Q: What does RPBE-D3//r2SCAN+rVV10 give for BuSH adsorbed on dried amorphous SiO2, with strained, exposed Si and 1.4 free OH per nm² (coverage 0.69 per nm², intact) (remark: the same calculation in r2SCAN+rVV10 missed its lab check; one small patch, and a learned potential made the glass; the surface is metastable, as it has a lower form)?
A: The adsorption energy (negative if bound) is -1.13 eV.